* Be2C (space group Fm-3m), interstitial Li: r2SCAN with HSE06 band edges (+/0) level relative to the valence band maximum 1.89 eV, donor ionization energy (+/0) 0.02 eV
* pyrite PtP2, interstitial hydrogen atom (H_{i}): r2SCAN with HSE06 band edges free-to-bound emission linewidth at room temperature (electron capture in charge state 0) 0.40 eV
* alpha-Sr2VO4 (space group I4/mmm), (110) surface, ending in half a plane of O over Sr2VO2: r2SCAN sphere-integrated magnetic moment of the topmost vanadium atoms 0.57 μ_B
* Al2O3, Hf migration by the vacancy mechanism, corundum, on Al's site, paired with a vacancy of Al, charge -2: HSE06 (remark: this method missed its lab check) (0 0 1) in-plane migration barrier 2.50 eV